Simulation summary

compound	case	method	remark	result
Au diffusion along the coincident-site Ir(111)/SiO<sub>2</sub>(0001) heterointerface (O-terminated α-quartz SiO<sub>2</sub>)	13:4 coincidence cell, rotation angle 13.9°, SiO<sub>2</sub> strained by -0.4% and -0.4%	RPBE	the same calculation in r2SCAN missed its lab check; an idealized interface	relative energy of substitutional Au, referenced to the most stable Au state there 0.09 eV; substitutional gold–iridium vacancy pair energy relative to the most stable gold state there 0.00 eV; relative stability of the Au interstitial/interstitialcy (energy above the lowest-energy Au state there) 1.40 eV
gold diffusion in the Rh lattice	-	RPBE	the same calculation in r2SCAN missed its lab check	relative energy of substitutional Au, referenced to the most stable Au state there 0.00 eV; substitutional gold–rhodium vacancy pair energy relative to the most stable gold state there 1.46 eV